Calculated properties

- rock salt Al0.67Sc0.33N with La on 2.08% of the cation sites, stress-free, one quasi-random Al31Sc16LaN48 cell: DFT (LDA) (remark: not checked against measurements) lattice parameter a 4.214 Å
- amorphous WO3 with an OH density of 4.1 nm⁻², as a model of native W oxide, reaction MoCp2H2 → MoH(C5H5)2* + H* (MoCp2H2 = bis(cyclopentadienyl)dihydridomolybdenum), 1.46 nm² supercell, gas pressure 10 Pa: transition-state theory on rev-vdW-DF2//r2SCAN+rVV10 (remark: this method missed its lab check on sticking probabilities; a higher saddle may lie on the way; an unconfirmed saddle; one patch of a glass that a learned potential made; with estimated vibrations) lg(k/s⁻¹) for the reaction starting from the adsorbed state, 250 °C -0.5